Calculated properties

## monoclinic AlAg2(010) (space group #11), film 10.4 angstroms in thickness
r²SCAN+SOC results
remark: doubtful: it includes the strain energy of another functional's geometry
surface energy: 1.05 J/m²

## SrMg2As2 (space group P-3m1), (11-20) surface, 8.8 Å film
vdW-DF-cx results
remark: doubtful: it includes the strain energy of another functional's geometry
surface energy: 1.00 J/m²

## Hf2SnSb3 (space group P-4m2), neutral C interstitial, 24-atom cell, from the pure elements
OFR2 results
remark: doubtful: it includes the strain energy of another functional's geometry
E_form: 1.25 eV

## tetragonal ordered V3W0.5Mo0.5 (space group #123), neutral vanadium vacancy defect (site 3 of 3), 32-atom cell, chemical potentials of the pure elements
GGA-PBEsol results
E_form: 2.96 eV

## monoclinic Ga2In6As7Sb (space group #8), neutral As vacancy defect (site 5 of 7), 48-atom cell, chemical potentials of the pure elements
LDA results
remark: doubtful: it includes the strain energy of another functional's geometry
E_form: 2.59 eV

## anatase TiO2(110), film 4.0 angstroms in thickness
r²SCAN results
IP: 6.29 eV
experimental value: TiO2 (anatase, I41/amd): ionisation energy 7.3 eV (valence band maximum relative to vacuum)

## trigonal AlMn8CrTa2 (space group #156), neutral Mn vacancy defect (next to 3 Al, 6 Mn and 3 Ta), 36-atom cell, chemical potentials of the pure elements
r²SCAN results
remark: doubtful
E_form: 1.89 eV

## Al8Cu, (100)-cut slab, approx. thickness: 8 Å, orientation: {110} (parent cubic basis), substitution: Ga for outermost Al
GGA-PBEsol results
remark: doubtful
electronic density of states near the Fermi level (within about 0.2 eV): 0.361 states/eV per atom

## orthorhombic AlGa3AsSb3 (space group #25)
AM05 results
calculated largest energy gap near the Fermi level: 0.311 eV
calculated highest occupied to lowest unoccupied eigenvalue gap: 0.311 eV

## tetragonal Pb2Lu(100) (space group #139), film 11.5 angstroms in thickness
MS0 results
calculated band gap: 0.00 eV

## tetragonal PtMg2 (space group #140), Tl substituting for Mg, 1-in-16 replacement
r²SCAN results
electronic density of states near the Fermi level (within about 0.4 eV): 0.303 states/eV per atom

## SrCrNiP2 (space group I-4m2)
GGA-PBEsol results
electronic density of states near the Fermi level (within about 0.4 eV): 0.646 states/eV per atom

## cubic FeAgCs2Cl6(110), film 7.1 angstroms in thickness
AM05 results
remark: not the ground state
EA: 5.27 eV

## monoclinic ZnK2Br4 (space group #11), neutral K vacancy defect (site 1 of 2), 28-atom host supercell
GGA-PBEsol results
calculated largest energy gap near the Fermi level: 3.736 eV
calculated highest occupied to lowest unoccupied eigenvalue gap: 0.000 eV

## cubic AlCoBe4 (space group #216), Pd substituting for Co, 1-in-8 replacement
LDA results
remark: doubtful
net spin magnetic moment per cell: 0.000 Bohr magnetons
maximum site-projected spin moment: 0.000 Bohr magnetons

## tetragonal Au3Pd4Ti (space group #139), neutral H interstitial, 32-atom host supercell
HSE03 results
electronic density of states near the Fermi level (within about 0.4 eV): 0.386 states/eV per atom